| Formula | Space group | System | Functional | Remark | E_surf [J/m²] |
|---|---|---|---|---|---|
| NbNi2Al5 (100) surface | I4/mmm | 3.9 Å thin film | PBEsol | - | 1.97 |
| CdZn3Se3Te (11-20) surface | P3m1 | 4.1 Å thin film | PET-OMat-S (machine-learned potential) | - | 0.13 |
| YFeF6 | C2/m | (100) surface, 10.5 Å film | HISS | doubtful: it includes the strain energy of another functional's geometry | 1.00 |
| AuZn5 (010) surface | P21/m | 8.0 Å thin film | HSE06 | doubtful: it includes the strain energy of another functional's geometry | 0.95 |
| TiIrCoSi (110) surface | F-43m | 8.3 Å thin film | SevenNet-0 (machine-learned potential) | not the ground state | 1.12 |
| Sc2Hf3N4 | P-3m1 | (10-11) surface, 8.1 Å film | HSE06 | doubtful: it includes the strain energy of another functional's geometry | 2.32 |
| MgZn2Se2Te (100) surface | Imm2 | 8.3 Å thin film | LDA | doubtful: it includes the strain energy of another functional's geometry | 0.47 |
| NiCu2Sn4 (001) surface | C2/m | 10.3 Å thin film | r2SCAN+rVV10 | - | 0.91 |
| Y5ScN6 (010) surface | C2/m | 15.3 Å thin film | r2SCAN+rVV10 | - | 2.55 |
| BaYPt2P2 (11-20) surface | P-3m1 | 4.1 Å thin film | MACE-MPA-0 (machine-learned potential) | - | 0.99 |
| MgZnO2 (100) surface | P4/nmm | 9.0 Å thin film | HISS | doubtful: it includes the strain energy of another functional's geometry | 2.08 |
| ZrNi2Cu (100) surface | I4/mmm | 7.6 Å thin film | LDA | doubtful: it includes the strain energy of another functional's geometry | 2.35 |
| Ta3Nb4Rh (110) surface | P4/mmm | 6.9 Å thin film | r2SCAN | - | 2.46 |
| CuTiGe (001) surface | I4/mmm | 13.0 Å thin film | PBEsol | - | 1.73 |
| Ag2GaBO4 (100) surface | I-4 | 7.3 Å thin film | PBEsol | - | 1.17 |
| Bi5Sb7 (010) surface | Cm | 13.2 Å thin film | MACE-MPA-0 (machine-learned potential) | doubtful: the cells may differ in a second way, such as a distortion that only some of them made, so their differences needn't come from the stated change | 0.34 |
| Co4Pt5Ni4 (100) surface | I4/m | 9.4 Å thin film | EAM (force field) | - | 2.46 |
| WRuO4 (100) surface | Cmmm | 13.5 Å thin film | r2SCAN | - | 1.55 |
| Ba2SbSnP (100) surface | P21/m | 14.7 Å thin film | LDA | - | 0.42 |
| SrP2 (001) surface | P21/c | 5.9 Å thin film | vdW-DF3-opt2 | doubtful: it includes the strain energy of another functional's geometry | 0.68 |
| AgCuAl2Te4 (100) surface | I-42m | 6.1 Å thin film | PBEsol+D3(BJ) | doubtful: it includes the strain energy of another functional's geometry | 1.10 |
| Y2Au2Bi (100) surface | P4/mbm | 3.9 Å thin film | MS-PBEl | doubtful: it includes the strain energy of another functional's geometry | 0.95 |
| Mg5SSe4 (010) surface | Immm | 10.8 Å thin film | r2SCAN+D3(BJ) | doubtful: it includes the strain energy of another functional's geometry | 0.59 |
| Ca3La4 (101) surface | I4/mmm | 11.1 Å thin film | MACE-MPA-0 (machine-learned potential) | - | 0.65 |